Calculated properties

Task: estimate the HSE06-D3(BJ)//r2SCAN+rVV10 result for the reaction O-H* + GeCl4 + NH3 → O-GeCl3* + NH3·HCl (first ligand exchange) on SiO<sub>2</sub>(101) (α-cristobalite, 4.9 single silanols/nm²) (cell area 1.63 nm²) (remark: not checked against measurements).
Answer: ΔE<sub>coads</sub>, both molecules before reaction, negative if bound -1.29 eV and reaction energy from isolated reactants to adsorbed products (before desorption) -1.78 eV